DFT results

ωB97X-D3(BJ) predicts that gaseous LaH(NMe2)2 (name: bis(dimethylamido)hydridolanthanum) has a Hirshfeld charge on the La atom of 0.83 e, a Hirshfeld charge on the lone H on the central La of -0.31 e and a Hirshfeld charge on each dimethylamido ligand of -0.26 e.